Calculated properties

[HSE06//r²SCAN+rVV10] hydroxylated wurtzite ZnO(0001) with 5.6 bridging OH per nm², after replacing 1.8 OH per nm² by F, 1.08 nm² cell (remark: the polar slab has an unscreened field): highest occupied state of the slab's upper half relative to the vacuum level = -5.84 eV, CBM of the slab's upper half vs. vacuum = -2.94 eV
[HSE06//r²SCAN+rVV10] α-quartz SiO₂(0001) with 9.7 geminal silanols per nm², following F-for-OH substitution at 0.7 per nm², 1.44 nm² cell: highest occupied state of the slab's upper half relative to the vacuum level = -9.12 eV, CBM of the slab's upper half vs. vacuum = -1.65 eV